Simulation summary

HSE06 hybrid DFT gives interstitial H near the SiO2/Si(110) interface (0.2 Å into the Si from interface 1, bonded to 1 Si at charge +1, bonded to 1 Si at charge -1, Fermi level at the VBM of Si, against H2 molecules) (remark: one site in one model; not checked against measurements) an E_f (q = +1) of 0.24 eV and an E_f (q = 0) of 1.64 eV.
r2SCAN meta-GGA gives a self-trapped hole center in a-In2O3 (peroxide configuration, q = +2) (on atoms within a few Å of an O site at the top of the valence band, originally bonded to In at 2.05 Å, In at 2.07 Å, In at 2.08 Å, Fermi level at the conduction band minimum, against the perfect film) (remark: a learned potential made the glass; not checked against measurements, and a related check on crystals missed; one site in one model; includes a lasting rearrangement of the glass) an E_f (q = +2) of 1.75 eV.
RPBE//rev-vdW-DF2 gives CH3CO on Ir(211) (remark: the same calculation in rev-vdW-DF2 missed its lab check) a formation energy taking CH4(g), H2O(g) and H2(g) as reference states of 1.63 eV.
rev-vdW-DF2 gives CoF adsorbed on Si-terminated CoSi2(111) (remark: this method missed its lab check; some starts fell apart, so it may be short-lived) an E_f [reference phases: Co(s), HF(g), H2(g)] of -0.44 eV.
HISS predicts that interstitial H near the interfaces of the HfO2/SiO2/Si(110) structure (1.7 Å into the amorphous SiO2 from interface 4, the lower (110) face of Si against SiO2, bonded to 1 O at charge +1, bonded to 2 Hf at charge -1, Fermi level at the VBM of Si, against H2 molecules) (remark: one site in one model; not checked against measurements) has an E_f (q = +1) of 0.24 eV.
r2SCAN meta-GGA predicts that an interstitial N2 molecule in amorphous In-Ga-Zn oxide (In:Ga:Zn = 3:1:2) (at a site beside a void where it rests at charge 0 as an N2 molecule, with N bonded to no metal, and N bonded to In at 2.47 Å, Fermi level at the conduction band minimum, against N2 gas) (remark: a learned potential made the glass; not checked against measurements; without dispersion; one site in one model) has an E_f (q = 0) of 1.92 eV.
r2SCAN+rVV10//rev-vdW-DF2 gives adsorbed CCC on Si-terminated Mo3Si(110) (remark: the same calculation in rev-vdW-DF2 missed its lab check) a formation energy with CH4(g) and H2(g) as reference states of 6.12 eV.
HSE06 hybrid DFT predicts that substitutional Cl at the O site in a-InGaZnO with In:Ga:Zn = 2:1:1 (at an O site originally bonded to Ga at 1.86 Å, Ga at 1.88 Å, Zn at 2.10 Å, In at 2.14 Å, Fermi level at the conduction band minimum, against ½Cl2 and ½O2) (remark: a learned potential made the glass; not checked against measurements; one site in one model) has an E_f (q = +1) of 2.74 eV and an E_f (q = -1) of 5.41 eV.
r2SCAN meta-GGA gives interstitial Cl in amorphous In-Ga-Zn oxide (In:Ga:Zn = 1:4:1) (mean over sites, Fermi level at the conduction band minimum, against ½Cl2) (remark: a learned potential made the glass; not checked against measurements) an E_f (q = -1) of -0.92 eV.
optB88-vdW//rev-vdW-DF2 gives CH3CHC(O)CHCHCCH on Mo(110) (remark: the same calculation in rev-vdW-DF2 missed its lab check) a formation energy taking CH4(g), H2O(g) and H2(g) as reference states of 4.32 eV.
r2SCAN+rVV10//rev-vdW-DF2 predicts that adsorbed CH2 on Al-terminated Al3Ti(110) (remark: the same calculation in rev-vdW-DF2 missed its lab check) has a formation energy with CH4(g) and H2(g) as reference states of 0.89 eV.
optB88-vdW//rev-vdW-DF2 gives CH2NCH adsorbed on Al-terminated θ-CuAl2(001) (remark: the same calculation in rev-vdW-DF2 missed its lab check) a formation energy taking CH4(g), NH3(g) and H2(g) as reference states of 1.91 eV.
HISS gives interstitial C near the interface of SiO2 on 4H-SiC(11-20) (0.9 Å into the amorphous SiO2 from interface 1, bonded to 1 C + 2 Si at charge +2, bonded to 1 C + 2 Si at charge -2, Fermi level at the VBM of 4H-SiC, against graphite) (remark: one site in one model; its depth differs with its charge; not checked against measurements) an E_f (q = +2) of 2.66 eV.
DD-PBE0 gives substitutional F at the O site in a-InGaZnO with In:Ga:Zn = 4:2:3 (at an O site originally bonded to Ga at 1.82 Å, Zn at 1.97 Å, Zn at 2.02 Å, In at 2.26 Å, Fermi level at the conduction band minimum, against ½F2 and ½O2) (remark: a learned potential made the glass; not checked against measurements; one site in one model) an E_f (q = +1) of -0.47 eV and an E_f (q = -1) of 0.65 eV.
HISS predicts that an O vacancy near the interface of monoclinic HfO2(001) on amorphous SiO2 (0.5 Å into the monoclinic HfO2 from interface 2, at a site bonded to 2 Hf + 1 Si, Fermi level at the VBM of monoclinic HfO2, against O2 molecules) (remark: one site in one model; not checked against measurements) has an E_f (q = 0) of 6.46 eV, an E_f (q = -1) of 12.34 eV and an E_f (q = -2) of 18.83 eV.
optB88-vdW//rev-vdW-DF2 predicts that Al(CH3CH(CH2)CH3)(CH3) adsorbed on Al-terminated γ-TiAl(110) (remark: the same calculation in rev-vdW-DF2 missed its lab check; some starts fell apart, so it may be short-lived) has an E_f [reference phases: Al(s), CH4(g), H2(g)] of 2.00 eV.
RPBE//rev-vdW-DF2 gives atomic H adsorbed on Ru(0001) precovered with 0.6 cymene per nm² (1.59 nm² cell, cymene: p-cymene) (remark: the same calculation in rev-vdW-DF2 missed its lab check on clean surfaces) a ΔE_f (vs. H2(g)) of -0.41 eV.
r2SCAN+rVV10//rev-vdW-DF2 predicts that Sc(cyclo[C(CH2)CHCHCHCH]) adsorbed on Sc/Si-terminated ScSi(010) (axes c < a < b) (remark: the same calculation in rev-vdW-DF2 missed its lab check; the program warned about an electronic state) has an E_f [reference phases: Sc(s), CH4(g), H2(g)] of 5.67 eV.
rev-vdW-DF2 gives CFC(O)O adsorbed on Rh(211) (remark: this method missed its lab check) a formation energy w.r.t. H2O(g) + CH4(g) + HF(g) + H2(g) of 3.26 eV.
r2SCAN meta-GGA predicts that a substitutional fluorine impurity (F_O) in amorphous InGaZnO4 prepared by melt quenching at 270 K/ps (at an O site originally bonded to Ga at 1.82 Å, In at 2.13 Å, In at 2.18 Å, Fermi level at the conduction band minimum, against ½F2 and ½O2) (remark: a learned potential made the glass; not checked against measurements; one site in one model) has an E_f (q = +1) of -1.36 eV.
r2SCAN+rVV10//rev-vdW-DF2 gives a SiBr2Cl surface species on tetragonal MoSi2(110) with Mo and Si in the outermost layer (remark: the same calculation in rev-vdW-DF2 missed its lab check) a formation energy w.r.t. HCl(g) + SiH4(g) + HBr(g) + H2(g) of -4.41 eV.
r2SCAN+rVV10//rev-vdW-DF2 gives SiClCH2CHCH2(ads) on IrSi(011) (b < a < c setting) with outermost Si layer (remark: the same calculation in rev-vdW-DF2 missed its lab check) a formation energy w.r.t. CH4(g) + SiH4(g) + HCl(g) + H2(g) of -0.35 eV.
DD-PBE0 gives F on O's site in amorphous In-Zn oxide (In:Zn = 1:1) (mean over sites, Fermi level at the conduction band minimum, against ½F2 and ½O2) (remark: a learned potential made the glass; not checked against measurements; some sites trap no further electrons) an E_f (q = +1) of -1.06 eV.
r2SCAN+rVV10 gives an S vacancy near the interface of amorphous Al2O3 on monolayer MoS2 (1.5 Å into the monolayer MoS2 from interface 2, at a site bonded to 3 Mo, Fermi level at the VBM of monolayer MoS2, against orthorhombic S8) (remark: one site in one model; a nearby site is lower; a lower state of another sort isn't counted; a broken-symmetry spin state; not checked against measurements) an E_f (q = -1) of 4.33 eV.